Calculated properties

DFT (LDA) gives trigonal WSeTe (No. 164) (P3̄m1 atomic arrangement with 0% mixed pairs) (remark: doubtful: it includes the strain energy of another functional's geometry) an energy relative to the P-6m2 order with 0% unlike pairs of 0.262 meV/atom.